RbNbF6 [P4_2/mmc, No. 131] by DFT (PBE) => heat of formation -3.14 eV per atom
ZrPdP [P6_3/mmc, No. 194] by r2SCAN meta-GGA => heat of formation -1.04 eV per atom
LaCdSi [P-6m2, No. 187] by r2SCAN meta-GGA => heat of formation -0.56 eV per atom
RbPb2Cl5 [I4/mcm, No. 140] by r²SCAN+rVV10 => heat of formation -1.69 eV per atom